Computed values

Formula; Space group; System; Theory; Remark; Result
ZnF₂ (110) surface; -; ligand transfer F* + SiHCl(CH3)2 → H* + SiFCl(CH3)2, which hands H to a top Zn atom (originally bonded to 5 F), 1.65 nm² supercell; r2SCAN+rVV10; -; length of the new H-Zn bond in the product 1.77 Å
the reaction AlH2I* → AlH2* + I* on Al/Cu-terminated θ-CuAl2(101); -; -; rev-vdW-DF2; "this method missed its lab check; the saddle has no imaginary mode on a rigid slab"; "activation barrier from the adsorbed reactant 0.04 eV; energy of the transition state relative to the gas-phase reactant -1.57 eV"
H2O2 adsorbed on hydroxylated bixbyite In2O3(111), with 3.4 bridging OH per nm²; -; coverage 0.56 per nm², intact; RPBE-D3//r2SCAN+rVV10; not checked against measurements; adsorption energy (negative if bound) -1.12 eV
the reaction Ni(cyclo[CCHCHCHCH])(NO)* → Ni(NO)* + cyclo[CCHCHCHCH]* on Al-terminated Ni2Al3(10-11); -; -; harmonic transition-state theory on optB88-vdW//rev-vdW-DF2; "the same calculation in rev-vdW-DF2 missed its lab check on barriers; a ligand is bound by another atom than usual; the surface itself rearranges; a lower path, on which other bonds change too, may exist; a lower minimum than the products' lies just after the saddle; DFT didn't follow the whole path"; log10 of the backward rate constant in s⁻¹ (300 °C, per site at unit coverages) -4.5
hydroxylated hexagonal La₂O₃(0001) with 10.0 × 10¹⁴ OH per cm²; -; "band of the bend of OH bonded to Hf and two La (the 3rd highest in wavenumber of 4 such; one mode per cell) at the reacting site before the step O-HfCl3* + H2O → O-HfCl2(OH)* + HCl (earlier: HfCl4 binds at O-H and loses Cl as HCl), 1.2 nm² surface cell"; rev-vdW-DF2; "such values missed their lab check in r2SCAN+rVV10; one of several forms of this termination; less sure, as it couples to atoms that were held"; harmonic wavenumber 739 cm-1
pristine β-Si₃N₄(0001); -; "surface N atom (bonded to 2 Si, and to N of the adsorbate; 0.3 Å below the adsorbate-free surface's top heavy atom) beside intact adsorbed N2O, coverage = 0.67/nm2"; HSE06 ΔSCF on r2SCAN+rVV10 geometries; "its lab check passed, but had no case like this; the surface is metastable, as it has a lower form"; "core-level N 1s binding energy (from the vacuum level of the adsorbate-free surface, calibrated to one measured line) 404.93 eV; core-level N 1s binding-energy shift (relative to the substrate's own line) 2.27 eV"
hydrogenated amorphous silicon (a-Si:H) containing 10% hydrogen (H₁₂Si₁₀₈ supercell); -; reaction Si-H + CH3OH → Si-OCH3 + H2 of one molecule with one Si-H bond, reacting bond 1.5 Å long, chosen for a low transition-state energy, attacked atom Si bonded to H (1.50 Å) and three Si (2.35, 2.45, 2.49 Å), leaving atom H bonded to 1 Si; PBE0-D3(BJ) on r2SCAN+rVV10 geometries; a learned potential made the glass; "calculated gap of the cell at Γ (before the molecule comes) 2.33 eV; calculated gap of the cell at Γ (with the molecule beside it, before it reacts) 2.34 eV; calculated gap of the cell at Γ (at the transition state) 1.84 eV; calculated gap of the cell at Γ (in the product) 2.35 eV"
C₂H₆ on the bare GaAs(110) surface; -; molecularly adsorbed at 0.74 per nm²; rev-vdW-DF2//r2SCAN+rVV10; the same calculation in r2SCAN+rVV10 missed its lab check; adsorption energy (negative if bound) -0.23 eV
Cu₂Al₃; P3̄m1; free-standing [21̄1̄0] nanowire (d = 0.47 nm), wire stoichiometry Al₃Cu₂, 5 atoms in the 1D unit cell, temperature 300 K, axial current flow; PBEsol on rescaled r2SCAN geometries; "not checked against measurements; run without spin, though it may be magnetic"; "ballistic conductance (Fermi level shifted by -0.2 eV) 3.80 G₀; ballistic conductance (Fermi level shifted by -0.1 eV) 3.23 G₀; ballistic conductance (Fermi level shifted by +0.1 eV) 3.92 G₀; ballistic conductance (Fermi level shifted by +0.2 eV) 3.88 G₀"
F on O's site in amorphous In-Ga-Zn oxide (In:Ga:Zn = 1:4:1); -; at an O site originally bonded to Ga at 1.82 Å, Ga at 2.03 Å, Ga at 2.18 Å, In at 2.34 Å, Fermi level at the conduction band minimum, against ½F2 and ½O2; r²SCAN; "a learned potential made the glass; not checked against measurements; one site in one model"; "formation energy (charge +1) -0.38 eV; formation energy (charge -1) 0.44 eV"
diamond cubic Si; Fd-3m; Se on Si's site next to interstitial Ni, in its lowest form at each charge; HSE; -; "transition level above the valence band top at a hydrostatic volume change of -1.5% (+2/+1) 0.452 eV; transition level above the valence band top at a hydrostatic volume change of +1.5% (+2/+1) 0.467 eV; transition level above the valence band top at -2% biaxial strain in the (001) plane in the most favourable orientation (+2/+1) 0.289 eV; transition level above the valence band top at +2% biaxial strain in the (001) plane in the most favourable orientation (+2/+1) 0.268 eV; transition level above the valence band top at -1% strain under uniaxial stress along [110] in the most favourable orientation (+2/+1) 0.366 eV; transition level above the valence band top at +1% strain under uniaxial stress along [110] in the most favourable orientation (+2/+1) 0.417 eV"
pristine Al(111) slab; -; "band of the Mo-F stretch of F bonded to Al and Mo (the 2nd highest in wavenumber of 3 such; one mode per cell) at the reacting site after the step MoF6 → MoF5* + F*, 1.1 nm² surface cell"; GGA-PBEsol; the product may have lower forms; mean length of the stretching bonds 2.102 Å
tungsten on the Al sublattice at the Σ3 (111)[11̄0] symmetric tilt grain boundary in RuAl with the CsCl structure; -; solute coverage 6.49 atoms/nm²; LAK + Landauer transport; "the same calculation in r2SCAN missed its lab check on pure metals' clean boundaries; the solute hardly binds there; the solute's site lies off the boundary plane; may not be converged"; "specific resistance added to the clean boundary's 1.55 fΩ m²; specific resistance 3.07 fΩ m²; mean electron reflection probability 81.0 %; Landauer conductance per area 0.2635 ×10¹⁵ S/m²"
In-Ga-O in the amorphous phase (In:Ga at. ratio 1:2); -; "O atom (bonded to 2 In and 1 Ga; to 2 In and 2 Ga without the defect; 3.59 Å from the defect) at interstitial H (charge +1; as a hydroxyl; nearest metals Ga at 2.4 Å, In at 2.8 Å, Ga at 2.8 Å, In at 3.0 Å and Ga at 3.1 Å)"; r²SCAN; "not checked against measurements; a learned potential made the glass; without the cell's charged background, about 0.2 eV higher per unit of positive charge; with the core hole its sign may differ"; "initial-state O 1s binding-energy shift (relative to its element's mean in the defect-free film) 0.03 eV; initial-state O 1s binding-energy shift (relative to the same atom without the defect) -0.12 eV"
In-Ga-Zn oxide (amorphous, 1:1:4 metal atomic ratio); -; "Zn atom (neighbours O at 1.92, 1.93, 1.97 and 1.99 Å; nearest metal Ga at 3.14 Å; 2.4 Å from the defect) at interstitial H (charge +1; as a hydroxyl; nearest metals Zn at 2.4 Å, Ga at 2.4 Å, Zn at 2.6 Å, In at 2.7 Å and Ga at 3.3 Å)"; r2SCAN ΔSCF; "not checked against measurements; a learned potential made the glass; includes a lasting rearrangement of the glass; without the cell's charged background, about 0.2 eV higher per unit of positive charge"; core-level Zn 2p binding-energy shift (relative to its element's mean in the defect-free film) 0.15 eV
heavily selenium-doped SiGe (F-43m, 1.5×10²¹ dopant atoms/cm³ on 6.25% of the silicon sites); -; ordered alloy, periodic dopants (q = 0, site sym. -43m), undoped r2SCAN cell, w/o SOC; r²SCAN; "not checked against measurements; its carriers are neither clearly free nor bound"; "calculated mean energy of the impurity band in the gap (above the valence band edge) 0.81 eV; calculated bottom of the impurity band in the gap (above the valence band edge) 0.27 eV; calculated top of the impurity band in the gap (above the valence band edge) 1.01 eV; filling of the impurity band in the gap 97 %; share on Se of the impurity band in the gap 12 %; share on Se's neighbors of the impurity band in the gap 43 %"